antiperovskite AgMn3N by DFT-PBEsol (remark: not the ground state) -> density of electronic states g(E) within roughly 0.2 eV on either side of the Fermi level 0.928 states/eV per atom, spin polarisation near the Fermi level -16.11 %, maximum spin magnetic moment on a single atom 2.260 μB; vs experiment: ordered moment 3.1 μB (for Mn)
Cs4OI2 in I4/mmm, tetragonal by DFT-PBEsol (remark: doubtful) -> static relative permittivity 13